Simulation summary

* CsBiNb2O7 (Pmc21): r²SCAN average net Bader charge per Cs atom 0.90 e, average net Bader charge per Bi atom 1.99 e, average net Bader charge per Nb atom 2.81 e, average net Bader charge per O atom -1.22 e